First-principles data

Calculations on Zr2Pd3Cu in P4mm with DFT (r2SCAN) yield an average Bader volume of Zr of 13.2 Å3, an average Bader volume of Pd of 19.6 Å3 and an average Bader volume of Cu of 15.2 Å3. With DFT (r2SCAN), we obtain for Zr3TaNi2 in Fmm2 an average Bader volume of Zr of 16.2 Å3, an average Bader volume of Ta of 22.5 Å3 and an average Bader volume of Ni of 16.7 Å3. Calculations on MnNiRuSn in F-43m with DFT (r2SCAN) yield an average Bader volume of Mn of 11.1 Å3, an average Bader volume of Ni of 13.1 Å3, an average Bader volume of Ru of 17.9 Å3 and an average Bader volume of Sn of 16.1 Å3. With DFT (r2SCAN), we obtain for YMn6Al6 in Imm2 an average Bader volume of Y of 15.4 Å3, an average Bader volume of Mn of 16.6 Å3 and an average Bader volume of Al of 14.6 Å3. Calculations on C8H3BrS3 in P21/c with r²SCAN+rVV10 yield an average Bader volume of C of 10.6 Å3, an average Bader volume of H of 6.1 Å3, an average Bader volume of S of 25.1 Å3 and an average Bader volume of Br of 35.8 Å3. With r²SCAN+rVV10, we obtain for TlCl3 in C2/m an average Bader volume of Tl of 17.6 Å3 and an average Bader volume of Cl of 30.7 Å3. Calculations on Rb2Ta(IO3)6 in R-3 with DFT (r2SCAN) yield an average Bader volume of Rb of 25.2 Å3, an average Bader volume of Ta of 9.3 Å3, an average Bader volume of I of 17.2 Å3 and an average Bader volume of O of 15.5 Å3. With DFT (r2SCAN), we obtain for Ba8Nb7O24 in P3m1 an average Bader volume of Ba of 22.1 Å3, an average Bader volume of Nb of 9.5 Å3 and an average Bader volume of O of 13.4 Å3. With r²SCAN+rVV10, we obtain for Ba2TeS4 in P21/m an average Bader volume of Ba of 26.6 Å3, an average Bader volume of Te of 24.0 Å3 and an average Bader volume of S of 31.1 Å3. With DFT (r2SCAN), we obtain for ScMg3Ag2 in P63/mmc an average Bader volume of Sc of 14.3 Å3, an average Bader volume of Mg of 8.1 Å3 and an average Bader volume of Ag of 40.9 Å3. Calculations on D03 CrFe3 with DFT (r2SCAN) yield an average Bader volume of Cr of 11.1 Å3 and an average Bader volume of Fe of 12.2 Å3. With DFT (r2SCAN), we obtain for Sc3NiSi3 in Pnma an average Bader volume of Sc of 11.4 Å3, an average Bader volume of Ni of 16.4 Å3 and an average Bader volume of Si of 21.7 Å3. With DFT (r2SCAN), we obtain for HfZr5Ga3 in P63/mcm an average Bader volume of Hf of 19.3 Å3, an average Bader volume of Zr of 17.7 Å3 and an average Bader volume of Ga of 23.6 Å3. With DFT (r2SCAN), we obtain for La3Ga11 in Immm an average Bader volume of La of 22.7 Å3 and an average Bader volume of Ga of 20.0 Å3. With r²SCAN+rVV10, we obtain for Cs2ZrI4Cl2 in C2/m an average Bader volume of Cs of 38.8 Å3, an average Bader volume of Zr of 13.3 Å3, an average Bader volume of I of 48.5 Å3 and an average Bader volume of Cl of 33.5 Å3. Calculations on LiPtH2F8 in P-1 with r²SCAN+rVV10 yield an average Bader volume of Li of 3.0 Å3, an average Bader volume of Pt of 11.2 Å3, an average Bader volume of H of 1.1 Å3 and an average Bader volume of F of 14.2 Å3.